## HfSnS4 (P3m1), -2% biaxial strain in the (0001) plane
GGA-PBE results
hole mass (harmonic mean over directions): 0.390 m_e

## Ba₂Sb₂O₅ (P2₁/c, #14)
r²SCAN results
remark: doubtful
hole mass (harmonic mean over directions): 1.236 m_e

## Zn₂SiO₄ phase II, +1.2% [001] uniaxial strain
GGA-PBE results
remark: doubtful
hole mass (harmonic mean over directions): 3.020 m_e

## Si₂GeO₆ (C222, #21), biaxial ε∥ = +2%, (010) plane
mBJ results
remark: doubtful
hole mass (harmonic mean over directions): 3.735 m_e

## La₂LuAlO₆ (R3̄, #148)
LDA results
remark: doubtful
hole mass (harmonic mean over directions): 1.438 m_e

## BaSrHf₂O₆ (P4/mmm, #123)
rev-vdW-DF2 results
remark: doubtful
hole mass (harmonic mean over directions): 1.159 m_e

## AlInGa₄P₄As₂ (Cm, #8)
PBE+D4 results
hole mass (harmonic mean over directions): 0.201 m_e

## ordered Sn₁.₅Ge₁.₅N₄ (R3̄m, #166), (0001)-plane biaxial strain: +2.25%, cell clamped out of plane
GGA-PBEsol results
remark: doubtful
hole mass (harmonic mean over directions): 1.123 m_e

## Pb2ZrTiO6 (P4/mmm)
LDA results
hole mass (harmonic mean over directions): 0.416 m_e

## CSi₂O₆ (C2, #5)
LDA results
hole mass (harmonic mean over directions): 2.721 m_e

## InGaSSe (Pm, #6)
PBE+D3(BJ) results
hole mass (harmonic mean over directions): 0.243 m_e

## ordered Si₂.₅Ge₀.₅N₄ (Cc, #9), shear strain of +6.75% between the [001] and [010] directions
AM05 results
remark: doubtful
hole mass (harmonic mean over directions): 1.386 m_e

## Ta₂O₅ (Cmmm, #65), biaxial ε∥ = +0.8%, (001) plane
LDA results
hole mass (harmonic mean over directions): 2.133 m_e
energy relative to the unstrained cell: 3.042 meV/atom
mean in-plane stress, positive in tension: 4.794 GPa

## SrMgCl₄ (R3̄m, #166)
GGA-PBE results
remark: doubtful
hole mass (harmonic mean over directions): 1.587 m_e

## La₃YO₆ (P3m1, #156)
revPBE results
remark: doubtful
hole mass (harmonic mean over directions): 2.485 m_e

## rhombohedral K2Sn2O3 (R-3m)
GGA-PBE results
hole mass (harmonic mean over directions): 0.234 m_e

## B₃N₂P (Amm2, #38)
PBE+D4 results
remark: doubtful
hole mass (harmonic mean over directions): 0.258 m_e

## ordered Cd₀.₅Zn₀.₅S (Ima2, #46)
r²SCAN+rVV10 results
hole mass (harmonic mean over directions): 0.408 m_e

## In₂Al₃NP₄ (Cm, #8)
GGA-PBEsol results
hole mass (harmonic mean over directions): 0.427 m_e

## GaSc₆InN₈ (C2/m, #12)
r²SCAN results
hole mass (harmonic mean over directions): 0.389 m_e

## GeSe, atomically thin sheet
GGA-PBE results
hole mass (harmonic mean over directions): 0.212 m_e

## GeSiO4 (Cmmm)
PBE+D3 results
hole mass (harmonic mean over directions): 1.363 m_e

## Lu2InGaO6 (P-6m2)
GGA-PBEsol results
remark: doubtful
hole mass (harmonic mean over directions): 1.222 m_e

## Y₃In₂Al₂GaN₈ (Cm, #8), uniaxially strained by +2.4% along [100], zero transverse strain
LDA results
hole mass (harmonic mean over directions): 1.226 m_e